Computed values

| compound | symmetry | case | method | remark | result |
|---|---|---|---|---|---|
| (112̄0)-oriented CsLaTe₂ surface | #160 | slab thickness = 7.0 Å | SG4 | doubtful: it includes the strain energy of another functional's geometry | surface energy γ 0.4 J/m2 |
| (112̄0)-oriented CaLa₂P surface | #166 | slab thickness = 8.0 Å | HSE | doubtful: it includes the strain energy of another functional's geometry | surface energy γ 0.8 J/m2 |
| (010)-oriented TaO₂ surface | #14 | slab thickness = 7.2 Å | HSE | - | average distance from each atom to its closest neighbor 1.917 angstrom; slab thickness between the outermost nuclei 6.899 angstrom; shortest nearest-neighbor distance 1.855 angstrom |
| Ni4ZnO8 | R-3m | neutral Zn-on-Ni antisite (site 2 of 2), 26-atom cell, from the pure elements | GGA-PBEsol | not the ground state; doubtful | formation energy E_f 0.5 eV |
| FrRbCu₂Te₂ | #8 | - | GGA-PBEsol | - | effective mass of electrons 0.17 mₑ |
| Ca2Cu2AsSb | P-6m2 | (11-20) surface, 4.3 Å film | HSE | doubtful: it includes the strain energy of another functional's geometry | surface energy γ 0.8 J/m2 |
| (100)-oriented Pt₄PdCu₄ surface | #139 | slab thickness = 8.0 Å | GGA-PBEsol | - | near-Fermi-level density of states (DOS, window half-width ≈ 0.2 eV) 0.928 states/eV per atom |
| Hf₂WTiC₄ | #160 | - | r²SCAN | - | average volume per atom 11 Å³/atom |
| TiSiC₂ | #115 | N at the C position (N_C), 1/16 substitution | r2SCAN+rVV10 | doubtful | net spin magnetisation per cell 0.000 μ_B; maximum atom-resolved spin moment 0.000 μ_B |
| (100)-oriented Co₄Ni₈Cu surface | #12 | slab thickness = 3.9 Å | PBEsol+DMFT | - | maximum long-time d-shell magnetic moment in the paramagnetic phase 1.687 μ_B; maximum instantaneous local moment of a d shell 1.902 μ_B; quasiparticle mass renormalization 4.676 |
| V3P | I-4 | - | PET-OMat-S (machine-learned potential) | - | formation enthalpy -0.7 eV per atom |
| In₃Ga₂AlGeSb₅ | #42 | well-separated dopants | GGA-PBEsol | - | E(pair) − E(isolated defects) -0.066 eV |
| Fe₆Co₂Pt | #71 | - | GGA-PBEsol | - | formation enthalpy 0.0 eV per atom |
| (010)-oriented CuZnGaSe₃ surface | #8 | slab thickness = 4.0 Å | r²SCAN | - | IP 5.3 eV |
| Ba2MgAsSb | - | (100) film, about 10 Å thick (on the ordered crystal's own axes), with Sr for the outermost Ba | vdW-DF3-opt2 | - | IP 3.9 eV |
| MnPt3O8 | - | neutral O vacancy (next to 1 Mn and 2 Pt) in a sheet, 36-atom cell, from the pure elements | r²SCAN | not the ground state | formation energy E_f 2.5 eV |
| (110)-oriented Ir₂PdGa₃ surface | #123 | slab thickness = 4.1 Å | v2-sregTM | - | near-Fermi-level density of states (DOS, window half-width ≈ 0.2 eV) 0.842 states/eV per atom |
| (100)-oriented MgAg₂Cu surface | #119 | slab thickness = 5.9 Å | v2-sregTM | - | computed band gap 0.0 eV |
| (112̄0)-oriented LiBaBi surface | #194 | slab thickness = 12.4 Å | vdW-DF-cx | - | IP 2.8 eV |
| VSn | I4/mmm | (001) surface, 14.8 Å film | r²SCAN | - | work function φ 4.5 eV |
| (101̄0)-oriented Ru₃Ir₂Co surface | #164 | slab thickness = 4.6 Å | BEEF-vdW | - | near-Fermi-level density of states (DOS, window half-width ≈ 0.2 eV) 1.598 states/eV per atom; spin polarization around the Fermi energy 5.20 %; maximum atom-resolved spin moment 1.647 μ_B |
| (110)-oriented Sc₅FeZn₄ surface | #123 | slab thickness = 9.1 Å | HSE | doubtful: it includes the strain energy of another functional's geometry | surface energy γ 1.2 J/m2 |
| Zn5HgSe4Te2 | P31m | - | MACE-MPA-0 (machine-learned potential) | - | average volume per atom 27 Å³/atom |
| Zr2Ta2WC5 | C2/m | Ti substituting for Zr, 1 in 6 | r²SCAN | - | lattice parameter a 5.523 angstrom; cell length b 3.188 angstrom; unit-cell parameter c 13.14 angstrom; average distance from the dopant site to its 6 nearest neighbors 2.245 angstrom; change in average atomic volume -1.257 % |
| ordered Ta₀.₅Nb₀.₅MoP₂ | #156 | Cl at the P position (Cl_P) (site 3 of 8), 4.17% Cl substitution | r²SCAN | - | lattice parameter a 3.276 angstrom; unit-cell parameter c 26.10 angstrom; average distance from the dopant site to its 6 nearest neighbors 2.559 angstrom; change in average atomic volume 0.234 % |
| CaLaNi₄Ge₂ | #187 | neutral Ca on the La site (Ca_La), 32 atoms per supercell | HISS | - | near-Fermi-level density of states (DOS, window half-width ≈ 0.4 eV) 0.419 states/eV per atom |
| Y5SnSi2 | I4/mcm | neutral Sn vacancy, 32-atom cell | r²SCAN | - | near-Fermi-level density of states (DOS, window half-width ≈ 0.4 eV) 0.944 states/eV per atom |
| ordered Ta₀.₅Nb₂.₅Ir | #115 | neutral Nb on the Ir site (Nb_Ir), 32 atoms per supercell | optB88-vdW | - | near-Fermi-level density of states (DOS, window half-width ≈ 0.4 eV) 0.758 states/eV per atom |
| (112̄0)-oriented LaY₂ScIn₄ surface | #166 | slab thickness = 13.1 Å | DFT-LDA | - | near-Fermi-level density of states (DOS, window half-width ≈ 0.2 eV) 0.886 states/eV per atom |
| SrO | P63/mmc | (10-11) surface, 9.0 Å film | r2SCAN+SOC | - | IP 4.6 eV |
| (110)-oriented SrCaPtAu surface | #216 | slab thickness = 7.6 Å | r²SCAN | - | work function φ 2.7 eV |
| Fr4AuCl3 | Cmmm | neutral Cl-on-Au antisite, 32-atom cell, from the pure elements | HSE | doubtful: it includes the strain energy of another functional's geometry | formation energy E_f -3.7 eV |